Simulation summary

Fr$_2$PdBr$_6$ (111) surface (Fm$\bar{3}$m), 6.2 Å thick film; HSE06 hybrid DFT; calculated band gap: 2.21 eV
Nb$_2$W$_3$Mo$_6$ (100) surface (C2/m), 14.2 Å thick film; DFT-LDA; calculated band gap: 0.00 eV